| formula | symmetry | system | theory | result |
|---|---|---|---|---|
| tetragonal Tm2MgGe2(001) slab | P4/mbm, No. 127 | terminated by 2 Tm, with MgGe2 beneath and, on the other side, MgGe2-terminated, with 2 Tm beneath | r2SCAN | mean surface energy 1.79 J/m²; mean tensile surface stress averaged over directions 0.3 N/m |
| cubic YAg2In(110) slab | Fm-3m, No. 225 | YAg2In-terminated, with YAg2In beneath | r2SCAN | surface energy 1.1 J/m² |